formula  space group  functional  Re εr at 633 nm wavelength  imaginary part of the relative permittivity at 633 nm
Pd4Ge  Cmmm  r2SCAN  -3.5  18